Computed values

[PBEsol+SOC] CdCuAsBr, 2D sheet, at the lattice parameters of CuZnAsBr: DOS near EF (about ±0.2 eV) = 0.239 states/eV per atom